Simulation summary

Formula, Symmetry, Method, Result
La3SbS6, Cmc21, r2SCAN+rVV10, formation energy from the elements -1.94 eV atom⁻¹
LaRh2GaSi, I4mm, DFT-r2SCAN, (ρλ)_max (worst transport axis) 22.3 ×10⁻¹⁶ Ω m²